Q: What does DFT (r2SCAN) give for 1:2 ordered perovskite Ba₃CoTa₂O₉?
A: The maximum site-projected spin moment is 2.673 μB.

Task: estimate the BEEF-vdW result for MnB₂TiO₆ (No. 148).
Answer: maximum site-projected spin moment 4.484 μB

Q: What does rVV10 give for an atomically thin sheet of Mg₂VI₆ (No. 162) (1L nanosheet)?
A: The maximum site-projected spin moment is 2.724 μB.

Q: What does DFT (r2SCAN) give for U₃Pd₃Sb₄ (No. 220)?
A: The maximum site-projected spin moment is 2.131 μB.